Computed values

According to PBE0, a Vac_Hf-Ti_Hf pair in hafnium oxide (HfO2) in #29 (remark: Ti_Hf–v_Hf can rearrange into a lower defect; v_Hf can rearrange into a lower defect) has a pair binding energy (Ti_Hf (q = 0) + Vac_Hf (q = -2) -> (Ti_Hf–Vac_Hf) (q = -2), energy cost of separating the pair) of 0.52 eV.
According to PBE0, Mg on Hf's site next to Sr on Hf's site in HfZrO4 in Pc (an ordered alloy) has a pair binding energy (Mg_Hf (q = -2) + Sr_Hf (q = -2) -> (Mg_Hf–Sr_Hf) (q = -4), energy cost of separating the pair) of -0.46 eV.
At the DFT-HSE06 level, B on Si's site next to interstitial H in 3C-SiC in F-43m shows a pair binding energy (B_Si (q = -1) + H_i (q = +1) -> (B_Si–H_i) (q = 0), energy cost of separating the pair) of 2.29 eV.
At the DFT-r2SCAN level, a Sn_Ga-N_O pair in IGZO (InGaZnO4) in #10 (an ordered alloy) shows a pair binding energy (N_O (q = 0) + Sn_Ga (q = +1) -> (N_O–Sn_Ga) (q = +1), energy cost of separating the pair) of 0.01 eV and a pair binding energy (N_O (q = -1) + Sn_Ga (q = +1) -> (N_O–Sn_Ga) (q = 0), energy cost of separating the pair) of 0.79 eV.
At the DFT-HSE06 level, a H_i-C_Ga pair in gallium nitride (GaN) shows a pair binding energy (C_Ga (q = +1) + H_i (q = +1) -> (C_Ga–H_i) (q = +2), energy cost of separating the pair) of 1.69 eV and a pair binding energy (C_Ga (q = +1) + H_i (q = -1) -> (C_Ga–H_i) (q = 0), energy cost of separating the pair) of 2.93 eV.
According to DFT-r2SCAN, a Vac_In-Vac_As pair in CuAu-I ordered In0.5Ga0.5As in #115 (an ordered alloy) (remark: v_In can rearrange into a lower defect) has a pair binding energy (Vac_As (q = +1) + Vac_In (q = -1) -> (Vac_As–Vac_In) (q = 0), energy cost of separating the pair) of 1.33 eV.
According to DFT-HSE06, a Sn_In-Si_In pair in indium phosphide (InP) has a pair binding energy (Fermi level at the valence band maximum, energy cost of separating the pair) of -0.31 eV, a pair binding energy (Fermi level in the middle of the gap, energy cost of separating the pair) of -0.31 eV, a pair binding energy (Fermi level at the conduction band minimum, energy cost of separating the pair) of -0.31 eV and a pair binding energy (neutral defects, energy cost of separating the pair) of -0.31 eV.
At the DFT-HSE06 level, a Te_Si-Pt_Si pair in silicon (Si) shows a pair binding energy (Fermi level at the valence band maximum, energy cost of separating the pair) of 0.39 eV, a pair binding energy (Fermi level in the middle of the gap, energy cost of separating the pair) of 1.14 eV, a pair binding energy (Fermi level at the conduction band minimum, energy cost of separating the pair) of 1.37 eV and a pair binding energy (neutral defects, energy cost of separating the pair) of 1.67 eV.
According to DFT-HSE06, a Li_i-C_O pair in beta-gallium oxide has a pair binding energy (C_O (q = 0) + Li_i (q = +1) -> (C_O–Li_i) (q = +1), energy cost of separating the pair) of 0.20 eV and a pair binding energy (C_O (q = -2) + Li_i (q = +1) -> (C_O–Li_i) (q = -1), energy cost of separating the pair) of 1.21 eV.
According to DFT-HSE06, a Zn_Al-O_N pair in aluminum nitride (AlN) has a pair binding energy (O_N (q = +1) + Zn_Al (q = 0) -> (O_N–Zn_Al) (q = +1), energy cost of separating the pair) of 0.39 eV and a pair binding energy (O_N (q = +1) + Zn_Al (q = -1) -> (O_N–Zn_Al) (q = 0), energy cost of separating the pair) of 1.09 eV.
According to DFT-HSE06, a Hf_Si-B_Si pair in alpha-quartz silica in #154 has a pair binding energy (B_Si (q = 0) + Hf_Si (q = 0) -> (B_Si–Hf_Si) (q = 0), energy cost of separating the pair) of 0.44 eV and a pair binding energy (B_Si (q = -1) + Hf_Si (q = 0) -> (B_Si–Hf_Si) (q = -1), energy cost of separating the pair) of 0.27 eV.
According to DFT-r2SCAN, a Zn_Al-Ge_Al pair in alpha-alumina in #167 (remark: some electrons of Ge_Al–Zn_Al(-4) may be the host's own; Ge_Al–Zn_Al(-4) may not be converged; some electrons of Ge_Al(-3) may be the host's own) has a pair binding energy (Ge_Al (q = -3) + Zn_Al (q = -1) -> (Ge_Al–Zn_Al) (q = -4), energy cost of separating the pair) of -0.93 eV.
According to DFT-r2SCAN, Si on Zr's site next to Ti on Zr's site in monoclinic ZrO2 in P21/c (remark: some electrons of Si_Zr–Ti_Zr(-2) may be the host's own) has a pair binding energy (Si_Zr (q = -1) + Ti_Zr (q = -1) -> (Si_Zr–Ti_Zr) (q = -2), energy cost of separating the pair) of 0.17 eV.
At the DFT-HSE06 level, a Vac_O-Al_Ti pair in rutile (titanium dioxide) (remark: sensitive to the host's soft mode) shows a pair binding energy (Fermi level at the host's own trapped hole's level, energy cost of separating the pair) of 0.11 eV, a pair binding energy (Fermi level in the middle of the gap, energy cost of separating the pair) of 0.15 eV, a pair binding energy (Fermi level at the host's own trapped electron's level, energy cost of separating the pair) of -0.08 eV and a pair binding energy (neutral defects, energy cost of separating the pair) of 2.88 eV.
According to DFT-HSE06, a Ta_W-Cl_Se pair in 2H-tungsten diselenide has a pair binding energy (Fermi level at the valence band maximum, energy cost of separating the pair) of 0.70 eV, a pair binding energy (Fermi level in the middle of the gap, energy cost of separating the pair) of 0.70 eV, a pair binding energy (Fermi level at the conduction band minimum, energy cost of separating the pair) of 0.50 eV and a pair binding energy (neutral defects, energy cost of separating the pair) of 1.95 eV.
According to DFT-r2SCAN, a Sb_Ge-B_Ge pair in germanium (Ge) has a pair binding energy (B_Ge (q = -1) + Sb_Ge (q = +1) -> (B_Ge–Sb_Ge) (q = 0), energy cost of separating the pair) of 0.40 eV.